Computed values

1. tetragonal ordered Hf₀.₅Zr₀.₅O₂ [P4̄m2], +1.5% biaxial strain in the (100) plane: HSE06 calculated smallest direct gap 5.978 eV
2. hexagonal Ga₂SbCl [P6̄m2]: rev-vdW-DF2 formation energy -0.26 eV per atom
3. tetragonal SrHfSb₂Te₂ [P4mm]: PBE bulk modulus 52 GPa
4. monoclinic MgAlSe₂I [P2/m], +1.8% shear strain between [001] and [010]: TPSS energy relative to the unstrained cell 0.291 meV/atom, shear stress 0.185 GPa
5. trigonal In₃ScAl₂N₆ [P31m]: RPBE calculated smallest direct gap 1.440 eV
6. monoclinic CuNbO₃ [Cc]: MACE-MPA-0+D3(BJ) (machine-learned potential) shear modulus (Hill average) 39.77 GPa, Young's modulus (Hill average) 110.5 GPa, energy relative to the R-3c structure -1.77 meV/atom, Poisson's ratio (Hill average) 0.389, longitudinal speed of sound in a polycrystal 6.043 km/s, transverse speed of sound in a polycrystal 2.579 km/s
7. trigonal SnSi₅C₆ [P3m1], -1.5% biaxial strain in the (0001) plane: PET-OMat-S (machine-learned potential) volume 11.1 Å³ per atom
8. nickeline (NiAs) [P63/mmc], +2.25% uniaxial strain along [11-20]: PBE lattice constant c 5.021 Å, density 7.582 g/cm³, mean distance to the nearest neighbour 2.455 Å, shortest distance from As to its first shell of neighbours 2.455 Å, longest distance from As to its first shell of neighbours 2.467 Å, mean transverse strain -0.824 %; vs observed: unstrained NiAs (NiAs type, P63/mmc): a = 3.61, c = 5.02 Å; unstrained NiAs (niccolite, P63/mmc): density 7.5 g/cm³
9. cubic CuRuCoNi [F4̄3m]: PBE+rVV10L density of states within about 0.2 eV of the Fermi level 1.067 states/eV per atom, mean Fermi velocity 1.593 10⁵ m/s, spin polarisation near the Fermi level -43.86 %, largest spin moment on one atom 1.966 μB
10. LaBiAl2O6 [P-3m1]: LDA (remark: doubtful: it includes the strain energy of another functional's geometry) formation energy -2.78 eV per atom
11. tetragonal K₃TaO₈ [I4̄2m], -1.5% biaxial strain in the (001) plane: r2SCAN volume 14.7 Å³ per atom
12. rhombohedral ZnSiN₂ [R3m]: PET-OMAD-S+D3(BJ) (machine-learned potential) bulk modulus 191 GPa
13. monoclinic Ta₅Nb [P2/m], +1% biaxial strain in the (001) plane: PBE density of states within about 0.2 eV of the Fermi level 1.337 states/eV per atom
14. TaNbO5 [P2/m], -1% biaxial strain in the (010) plane: PET-OMAD-S+D3(BJ) (machine-learned potential) volume 11.9 Å³ per atom
15. trigonal Co₃Ni₂Ag [P3̄m1]: PBE density 9.189 g/cm³, mean distance to the nearest neighbour 2.490 Å, lattice constant a 2.582 Å, lattice constant c 12.58 Å, mean distance from the Ag site to its 12 nearest neighbours 2.677 Å
16. PbO, sheet, +2% uniaxial strain along a shortest lattice vector, other dimensions held: PET-OMat-S (machine-learned potential) energy relative to the unstrained cell 1.631 meV/atom, uniaxial stress, positive in tension 0.606 N/m